Simulation summary

AlGa$_{6}$Mg$_{2}$ (#38); DFT (r2SCAN); unscreened plasma energy of free electrons: 7.09 eV; least unscreened plasma energy over polarisations: 6.59 eV; lowest plasmon: 13.61 eV; plasmonic quality −ε1/ε2 at 633 nm: 1.9; sunlight absorbed by an opaque piece: 12 %; daylight through a 10 nm film: 9 %
C$_{7}$H$_{4}$ClFO (#14); r2SCAN+SOC; valence spin splitting: 0.00 meV; valence spin splitting coefficient α: 0.00 eV Å; conduction spin splitting: 0.00 meV; conduction spin splitting coefficient α: 0.00 eV Å
EuKP$_{4}$O$_{12}$ (#4); DFT (r2SCAN); magnetisation: 0.29 T
C$_{13}$H$_{13}$NOS (#4); r2SCAN+rVV10; mean Bader basin volume (C): 10.5 Å³; mean Bader basin volume (H): 6.6 Å³; mean Bader basin volume (O): 17.7 Å³; mean Bader basin volume (N): 11.2 Å³; mean Bader basin volume (S): 29.3 Å³
Cr$_{4}$AlLiTe$_{8}$ (#216); r2SCAN+rVV10; volume: 27 Å³ per atom
NaKRb$_{2}$I$_{4}$ (#10); r2SCAN+rVV10; electrons per atom (filled shells, Rb 4p): 6.0; band centre from the valence band top (filled shells, Rb 4p): -9.49 eV; electrons per atom (filled shells, K 3p): 6.0; band centre from the valence band top (filled shells, K 3p): -12.19 eV; electrons per atom (filled shells, I 5p): 5.7; band centre from the valence band top (filled shells, I 5p): -0.60 eV
UPdSrO$_{6}$ (#163); DFT (r2SCAN); nearest neighbours (Pd–O): 2.01 Å; nearest neighbours (U–O): 2.09 Å; nearest neighbours (Sr–O): 2.52 Å
CmHCl$_{2}$ (#160); r2SCAN+rVV10 shifted to the HSE06 gap; onset of direct absorption at 1 per μm: 5.01 eV; calculated onset above band gap: 0.03 eV; onset of direct absorption at 10 per μm: 5.08 eV; direct absorption at 589 nm: 0.00 per μm; efficiency of an ideal solar cell 0.5 μm thick by direct absorption: 0.0 %
Rb2KTiBr6 (Pmmn); r2SCAN+U+rVV10; electrons per atom (filled shells, Rb 4p): 6.0; band centre from the valence band top (filled shells, Rb 4p): -10.52 eV; electrons per atom (filled shells, K 3p): 6.0; band centre from the valence band top (filled shells, K 3p): -13.05 eV; electrons per atom (filled shells, Ti 3d): 2.4; band centre from the valence band top (filled shells, Ti 3d): -2.23 eV
Fe$_{3}$BaTl$_{2}$F$_{12}$ (#12); r2SCAN+U; electrons per atom (filled shells, Tl 6s): 1.9; band centre from the valence band top (filled shells, Tl 6s): -3.83 eV; electrons per atom (filled shells, Tl 6p): 0.4; band centre from the valence band top (filled shells, Tl 6p): -4.83 eV; electrons per atom (filled shells, Ba 5p): 5.9; band centre from the valence band top (filled shells, Ba 5p): -12.01 eV
Mo$_{4}$V$_{3}$ (#148); DFT (r2SCAN); states at the Fermi level per eV per atom of its element (V 3d): 0.52; states at the Fermi level per eV per atom of its element (Mo 4d): 0.39
CoCuO$_{3}$ (#148); r2SCAN+U; electron density of states mass: 13 m_e; effective density of conduction states at 300 K: 1.2e+21 per cm³; distance to the next conduction band of its spin: 0.11 eV; hole mass: 3.0 m_e; hole density of states mass: 10 m_e; effective density of valence states at 300 K: 8.4e+20 per cm³
Cs2SrCrI6 (C2/m); r2SCAN+U+rVV10; magnetisation: 0.11 T
Cs3BAs2 (C2/c); r2SCAN+rVV10; mean Bader charge (Cs): 0.74 e; mean Bader charge (B): -0.27 e; mean Bader charge (As): -0.97 e
SnBaAsO (#186); r2SCAN+rVV10; field gradient Vzz (Ba): 7.14 ×10²¹ V/m²; field gradient's asymmetry (Ba): 0.00; quadrupole coupling size (Ba): 40.7 MHz; highest NQR line (Ba): 20.4 MHz; field gradient Vzz (Sn): -6.71 ×10²¹ V/m²; field gradient's asymmetry (Sn): 0.00
RbFe$_{3}$C$_{4}$O$_{12}$ (#5); r2SCAN+U; volume: 11 Å³ per atom
LaRh6Ge3Sb (P-6m2); DFT (r2SCAN); quadrupole coupling size (Ge): 36.5 MHz; highest NQR line (Ge): 5.99 MHz; field gradient Vzz (Sb): 2.01 ×10²¹ V/m²; field gradient's asymmetry (Sb): 0.00; quadrupole coupling size (Sb): 26.4 MHz; highest NQR line (Sb): 7.92 MHz
TbB$_{3}$O$_{6}$ (#60); DFT (r2SCAN); mean Bader basin volume (Tb): 13.7 Å³; mean Bader basin volume (B): 1.3 Å³; mean Bader basin volume (O): 13.3 Å³
Sc3MgIr8 (P3m1), 193Ir Mössbauer spectrum; DFT (r2SCAN); mean isomer shift against Ir metal: 1.13 mm/s
Er2NiAs2 (P63/mmc); DFT (r2SCAN); band centre from the Fermi level (filled shells, As 4p): -3.34 eV
ScZr2As3 (C2/m); DFT (r2SCAN); electrons per atom (filled shells, Sc 3d): 1.8; band centre from the Fermi level (filled shells, Sc 3d): -2.71 eV; electrons per atom (filled shells, Zr 4d): 3.0; band centre from the Fermi level (filled shells, Zr 4d): -2.89 eV; electrons per atom (filled shells, As 4s): 1.6; band centre from the Fermi level (filled shells, As 4s): -11.32 eV
OsLiRb$_{3}$O$_{4}$ (#15); DFT (r2SCAN); hole mass (along b): 22 m_e; hole mass (along c): 43 m_e
Ir$_{3}$Ti$_{2}$Mg$_{2}$ (#166); DFT (r2SCAN); bulk modulus: 139 GPa
La3Ti2O7 (Fmmm); r2SCAN+U; nearest neighbours (Ti–O): 1.98 Å; nearest neighbours (La–O): 2.32 Å
Cu$_{4}$CaSi$_{2}$ (#140); DFT (r2SCAN); interband ε2 (3 eV): 16; interband ε2 (5 eV): 5.8
In$_{2}$Ba$_{3}$As$_{4}$ (#58); r2SCAN+rVV10; elastic constant (C11): 40.9 GPa; elastic constant (C12): 28.5 GPa; elastic constant (C13): 27.1 GPa; elastic constant (C22): 80.2 GPa; elastic constant (C23): 32.8 GPa; elastic constant (C33): 82.9 GPa
CuPt$_{3}$Y$_{2}$Si$_{4}$ (#115); DFT (r2SCAN); width of hyperbolic range: 0.00 eV; mean interband ε2 from 800 to 2500 nm: 26
NiLaSi (#198); DFT (r2SCAN); plasma frequency: 2.15 eV; rms Fermi velocity: 1.96 ×10⁵ m/s; resistivity times mean free path: 23.6 ×10⁻¹⁶ Ω m²
BaBe2Si2O7 (Pmn21); DFT (r2SCAN); mean electron effective mass: 0.46 electron masses
Zn$_{2}$PtCa (#63); DFT (r2SCAN); shear modulus: 22.6 GPa; Young's modulus: 60.1 GPa; Poisson ratio: 0.33; density: 8.05 g/cm³; hydrostatic bulk modulus: 50.5 GPa; universal anisotropy index: 1.4
LiNaRbAs (#160); r2SCAN+rVV10; hole mass (in the ab plane): 0.74 m_e; hole mass (along c): 24 m_e
Mn$_{3}$TiP$_{2}$ (#12); DFT (r2SCAN); electrons per atom (filled shells, Ti 3d): 3.0; band centre from the Fermi level (filled shells, Ti 3d): -2.07 eV; electrons per atom (filled shells, Mn 3d): 5.9; band centre from the Fermi level (filled shells, Mn 3d): -2.48 eV; electrons per atom (filled shells, P 3p): 3.9; band centre from the Fermi level (filled shells, P 3p): -5.09 eV